DFT results

r²SCAN run on Ag1 Au7 Cu1 Sn2 (space group Cm), -1.5% uniaxial strain along [100] finished: distance from silver to the furthest atom in its first coordination sphere = 3.364 Å, average strain perpendicular to the loading direction = 0.727 %
r²SCAN run on Ag5 Pd4 (space group Immm), +1.5% biaxial strain in the (100) plane finished: distance from silver to the furthest atom in its first coordination sphere = 2.942 Å, out-of-plane strain normal to (100) = -1.315 %
r²SCAN run on Ag2 Au3 Zn1 (space group Cmmm), -0.5% uniaxial strain along [100] finished: distance from silver to the furthest atom in its first coordination sphere = 2.992 Å, average strain perpendicular to the loading direction = 0.238 %
GGA-PBEsol run on Ag2 Ge1 Hg1 O1 S1 Te2 (space group P1), -1% biaxial strain in the (001) plane finished: distance from silver to the furthest atom in its first coordination sphere = 2.938 Å, out-of-plane strain normal to (001) = 1.449 %
r²SCAN run on Ag1 Au2 Cu1 In4 Te8 (space group Amm2) finished: distance from silver to the furthest atom in its first coordination sphere = 2.763 Å
GGA-PBEsol run on Ag1 Co9 Cu2 (space group P1̄), -1.5% biaxial strain in the (001) plane finished: distance from silver to the furthest atom in its first coordination sphere = 2.580 Å, out-of-plane strain normal to (001) = 1.751 %
r²SCAN+D3(BJ) run on Ag1 F12 Sb2 (space group P1̄), -0.8% biaxial strain in the (001) plane finished: distance from silver to the furthest atom in its first coordination sphere = 2.132 Å, out-of-plane strain normal to (001) = 0.651 %
HSE run on Ag1 As1 Li2 S3 Se1 (space group Cm), +1.2% biaxial strain in the (100) plane finished: distance from silver to the furthest atom in its first coordination sphere = 2.685 Å, out-of-plane strain normal to (100) = -0.831 %
r²SCAN run on Ag1 Nb5 (space group Cmmm), -0.8% uniaxial strain along [001] finished: distance from silver to the furthest atom in its first coordination sphere = 3.344 Å, average strain perpendicular to the loading direction = 0.285 %
r²SCAN+D3(BJ) run on AgF2 (space group Cmce) finished: distance from silver to the furthest atom in its first coordination sphere = 2.082 Å
r²SCAN+D3(BJ) run on Ag1 C4 N3 (space group Ima2), +0.8% biaxial strain in the (010) plane finished: distance from silver to the furthest atom in its first coordination sphere = 2.234 Å, out-of-plane strain normal to (010) = -1.617 %
HSE run on Ag1 Al1 O8 Se2 (space group C2/m), at 2 GPa finished: distance from silver to the furthest atom in its first coordination sphere = 2.468 Å, dilatation ΔV/V = -7.311 %
r²SCAN run on Ag1 Ge1 Pd2 Si2 Y3 (space group Amm2), +3% uniaxial strain along [100] finished: distance from silver to the furthest atom in its first coordination sphere = 3.291 Å, average strain perpendicular to the loading direction = -1.197 %
GGA-PBEsol run on Ag2 Ge1 S3 (space group Cc), -1.5% biaxial strain in the (001) plane finished: distance from silver to the furthest atom in its first coordination sphere = 2.548 Å, out-of-plane strain normal to (001) = 1.579 %
r²SCAN run on Ag1 Al5 Nb1 W2 (space group C2), +0.5% biaxial strain in the (100) plane finished: distance from silver to the furthest atom in its first coordination sphere = 3.032 Å, out-of-plane strain normal to (100) = -0.525 %
r²SCAN run on Ag3 Cu1 La1 Si2 (space group Amm2), -3% biaxial strain in the (001) plane finished: distance from silver to the furthest atom in its first coordination sphere = 2.925 Å, out-of-plane strain normal to (001) = 3.699 %